- Mn2Ga2Si [No. 164]: r²SCAN states at the Fermi level 0.42 per eV per atom
- TiCu5 [No. 65]: r²SCAN energy of formation 0.0 eV per atom
- KGaPaCl6 [No. 163]: r2SCAN+rVV10 energy above hull 70 meV/atom, cohesive energy 4.03 eV/atom, density 3.15 g/cm³, formation energy with spin-orbit coupling -1.956 eV/atom
- SrCdF4 [No. 88]: r²SCAN mean Bader charge (Sr) 1.72 e, mean Bader charge (Cd) 1.53 e, mean Bader charge (F) -0.81 e
- K4VBr6 [R-3c]: r2SCAN+U+rVV10 electron mass (in the ab plane) 9.2 m_e, electron mass (along c) 8.9 m_e
- USi3 [Pm-3m]: r²SCAN interband ε2 (3 eV) 20, interband ε2 (5 eV) 12
- Ca3MgGa [No. 221]: r²SCAN volume 30 Å³ per atom
- Cu2ZrSn2S5 [No. 12]: r²SCAN elastic constant (C11) 53.3 GPa, elastic constant (C12) 29.1 GPa, elastic constant (C13) 16.1 GPa, elastic constant (C22) 118 GPa, elastic constant (C23) 18.9 GPa, elastic constant (C33) 106 GPa
- Tl2MoOF5 [No. 107]: r2SCAN+U+rVV10 field gradient Vzz (Tl) -0.81 ×10²¹ V/m², field gradient's asymmetry (Tl) 0.19, field gradient Vzz (Mo) -1.79 ×10²¹ V/m², field gradient's asymmetry (Mo) 0.00, quadrupole coupling size (Mo) 0.951 MHz, highest NQR line (Mo) 0.285 MHz
- SrMgPd2Al [I-4m2]: r²SCAN states at the Fermi level 0.41 per eV per atom
- Sc4CuIn3 [P4/mmm]: r²SCAN log moment slope with log volume 0.32, hydrostatic bulk modulus 76.0 GPa
- La6AmO12 [R-3]: r²SCAN volume 17 Å³ per atom
- Na2Co2F7 [No. 12]: HSE06 calculated least direct gap 2.14 eV
- MgAg8Sn2 [Immm]: r²SCAN permittivity at 633 nm (ε1) -19, permittivity at 633 nm (ε2) 10
- SrIrCuGa [No. 160]: r²SCAN reflectance (450 nm) 48 %, reflectance (550 nm) 52 %, reflectance (633 nm) 57 %, reflectance (650 nm) 58 %
- Ac2Sc2Ge2C [No. 139]: r²SCAN interband ε2 (0.5 eV) 20, interband ε2 (0.75 eV) 18, interband ε2 (1 eV) 15, interband ε2 (1.25 eV) 22, interband ε2 (1.5 eV) 27, interband ε2 (2 eV) 13